Simulation summary

Sn3Ge4C [P3m1], -2.25% biaxial strain in the (10-10) plane | PBE | near-Fermi-level density of states (DOS, window half-width ≈ 0.2 eV) 0.131 states/eV per atom | E(ε) − E(0) 10.90 meV/atom | average in-plane stress (tensile positive) -3.012 GPa
Al3GaMg2O8 [Cm, monoclinic] | PBE0@PBE | calculated minimum direct energy gap 5.845 eV
cubic perovskite CsCdF3 [Pm-3m], +1% biaxial strain in the (001) plane | PBEsol | mean atomic volume 18.1 Å³ per atom
ZnCdSi2O6 [R3, rhombohedral] | HSE06@PBE | calculated minimum direct energy gap 4.960 eV
W2S3Se, two-dimensional structure, +0.5% uniaxial strain along the shortest lattice vector | LDA (remark: doubtful) | valence band maximum below the vacuum level 5.59 eV
KHgAs [P63mc] | PBEsol | enthalpy of formation -0.29 eV per atom
VNbTa2O10 [Pm, monoclinic], -1.6% (001) biaxial strain | PBE (remark: doubtful) | hole effective mass (harmonic mean over directions) 2.846 m_e
Hg2STe [P3m1], +0.5% biaxial strain in the (0001) plane | PBEsol | mean atomic volume 30.1 Å³ per atom
Sn2GeSiO8 [R3m, rhombohedral] | MACE-MPA-0+D3(BJ) (machine-learned potential) | mean atomic volume 24.0 Å³ per atom
BAl3As4 [Amm2, orthorhombic], +3% (100) biaxial strain | HSE06@PBE | calculated minimum direct energy gap 0.853 eV
GaSe, sheet, +2% biaxial strain in its plane | PBEsol | valence band maximum below the vacuum level 5.76 eV
ZnSnO3 [R32], +2% biaxial strain in the (0001) plane, other dimensions held | MACE-MPA-0 (machine-learned potential) | E(ε) − E(0) 10.80 meV/atom | average in-plane stress (tensile positive) 6.959 GPa